DFT results

C2 Sb1 Sc3 in P63/mmc, V_Sc (q = 0) defect (6-fold site), supercell size: 36 atoms by DFT-LDA (remark: doubtful: the average over energy may be far from the value at the Fermi level itself, and can even change the other way) → density of states within about 0.4 eV of the Fermi level 0.622 states/eV per atom
Hf2 S5 Se3 Ti2 in Pm, Te_Se defect (site 1 of 3), 1 of 6 replaced by rVV10 → density of states within about 0.4 eV of the Fermi level 0.247 states/eV per atom
NaIrPb2O6 in R3 by rMS-RPBEl → density of states within about 0.4 eV of the Fermi level 0.384 states/eV per atom
Sc4Pt2CuCd in C2/m by HSE → density of states within about 0.4 eV of the Fermi level 0.469 states/eV per atom
Ir1 Pt1 Si1 in F-43m, Ge_Si defect, 1 of 8 replaced by HSE → density of states within about 0.4 eV of the Fermi level 0.259 states/eV per atom
Al3 Co1 Ti2 in P63/mmc, Ru_Co defect, x_Ru = 25% by GGA-PBEsol → density of states within about 0.4 eV of the Fermi level 0.973 states/eV per atom, spin polarisation near the Fermi level 3.15 %, net spin moment of the cell 5.578 μB, largest spin moment on one atom 0.531 μB
Ca5 Sb1 Sn2 in Fmmm, Pb_Sn defect, 1 of 8 replaced by HISS → density of states within about 0.4 eV of the Fermi level 0.239 states/eV per atom
Ag2 Ba3 in R-3 by GGA-PBEsol → density of states within about 0.4 eV of the Fermi level 0.975 states/eV per atom
C1 Hf2 In1 Ti1 in P4/mmm, V_C (q = 0) defect, supercell size: 30 atoms by r²SCAN+D3(BJ)-ATM+SOC → density of states within about 0.4 eV of the Fermi level 0.702 states/eV per atom
Ca3 Ga3 Ge2 Pd1 in P31m by r²SCAN+D3(BJ)-ATM → density of states within about 0.4 eV of the Fermi level 0.306 states/eV per atom
Mo2 Pt2 Ta1 Ti3 in I4mm by GGA-PBEsol → density of states within about 0.4 eV of the Fermi level 0.681 states/eV per atom, shear modulus (Hill average) 61.45 GPa, Young's modulus (Hill average) 168.2 GPa, highest zone-centre vibration of the computed cell 303.7 cm⁻¹, energy of mixing from Ti2MoPt and Ta2MoPt in the P4/mmm structure -15.72 meV/atom, Poisson's ratio (Hill average) 0.369
Al8 Cu4 La1 in C2/m by GGA-PBEsol → density of states within about 0.4 eV of the Fermi level 0.298 states/eV per atom
Ti2VGe6 in C222, neutral Ti vacancy, 36-atom cell by DFT-LDA → density of states within about 0.4 eV of the Fermi level 0.472 states/eV per atom
hexagonal ZrO in P-62m by r²SCAN+SOC → density of states within about 0.4 eV of the Fermi level 0.053 states/eV per atom
Ca2IrPt3Al4 in C222, Si substituting for Al (site 1 of 3), 1 in 12 by GGA-PBEsol → density of states within about 0.4 eV of the Fermi level 0.424 states/eV per atom
CaPdAu in C2/m, Cd substituting for Au, 1 in 12 by r²SCAN+SOC → density of states within about 0.4 eV of the Fermi level 0.346 states/eV per atom